When a neutral S vacancy (VS) (site 6 of 7) in Hf2S7SeSn2 (space group Pm, #6) (24-atom cell) is calculated with BEEF-vdW, the theoretical width of the largest electronic gap close to E_F is 0.258 eV and the theoretical energy gap between occupied and unoccupied states is 0.258 eV.
When Au2In2Ni3 (space group R-3m, #166) is calculated with DFT (LDA) (remark: doubtful: it includes the strain energy of another functional's geometry), the heat of formation is -0.1 eV per atom.
When a freestanding sheet of Pt3Se7TaTe (space group Pm, #6) (1 layer) is calculated with PET-MAD-S 1.6 (machine-learned potential) (remark: doubtful: it includes the strain energy of another functional's geometry), the heat of formation is -0.5 eV per atom.
When Cu3Si2 (space group R-3m, #166) is calculated with AM05, the DOS near E_F (about ±0.2 eV) is 0.248 states/eV per atom.